DFT results

As2CoF12 (P-1, No. 2) was studied in r2SCAN+U+rVV10, where its field gradient Vzz (Co) equals 8.68 ×10²¹ V/m², its field gradient's asymmetry (Co) equals 0.22, its quadrupole coupling size (Co) equals 88.2 MHz, its highest NQR line (Co) equals 18.8 MHz, its field gradient Vzz (As) equals 3.38 ×10²¹ V/m² and its field gradient's asymmetry (As) equals 0.20. Within r2SCAN+rVV10, As4Au2Ba (Fddd, No. 70) is found to have a field gradient Vzz (Ba) of -3.95 ×10²¹ V/m², a field gradient's asymmetry (Ba) of 0.35, a quadrupole coupling size (Ba) of 22.5 MHz, a highest NQR line (Ba) of 11.5 MHz, a field gradient Vzz (As) of -16.7 ×10²¹ V/m² and a field gradient's asymmetry (As) of 0.55. Within r2SCAN meta-GGA, Ti3CuC (Pm-3m) is found to have a field gradient Vzz (Ti) of -12.5 ×10²¹ V/m², a field gradient's asymmetry (Ti) of 0.00, a quadrupole coupling size (Ti) of 74.5 MHz, a highest NQR line (Ti) of 16.0 MHz, a field gradient Vzz (Cu) of 0.00 ×10²¹ V/m² and a field gradient Vzz (C) of 0.00 ×10²¹ V/m². Ba5SrAu5 (C2/m) was studied in r2SCAN meta-GGA, where its field gradient Vzz (Sr) equals -0.53 ×10²¹ V/m², its field gradient's asymmetry (Sr) equals 0.73, its quadrupole coupling size (Sr) equals 3.91 MHz and its highest NQR line (Sr) equals 0.622 MHz. Cs3PaS8 (I-42m, No. 121) was studied in r2SCAN+rVV10, where its field gradient Vzz (Pa) equals -27.8 ×10²¹ V/m² and its field gradient's asymmetry (Pa) equals 0.00. CuIn5Sc6 (Cmmm, No. 65) was studied in r2SCAN meta-GGA, where its field gradient Vzz (Cu) equals -0.49 ×10²¹ V/m², its field gradient's asymmetry (Cu) equals 0.23, its quadrupole coupling size (Cu) equals 2.62 MHz and its highest NQR line (Cu) equals 1.32 MHz. Within r2SCAN meta-GGA, Ca3InNi3 (Cmcm, No. 63) is found to have a field gradient Vzz (In) of 15.9 ×10²¹ V/m², a field gradient's asymmetry (In) of 0.39, a quadrupole coupling size (In) of 297 MHz and a highest NQR line (In) of 49.0 MHz. ordered Ba0.5Sr0.5Au (Amm2, No. 38) was studied in r2SCAN meta-GGA, where its field gradient Vzz (Ba) equals -1.42 ×10²¹ V/m², its field gradient's asymmetry (Ba) equals 0.68, its quadrupole coupling size (Ba) equals 8.11 MHz, its highest NQR line (Ba) equals 4.36 MHz, its field gradient Vzz (Sr) equals 2.00 ×10²¹ V/m² and its field gradient's asymmetry (Sr) equals 0.24.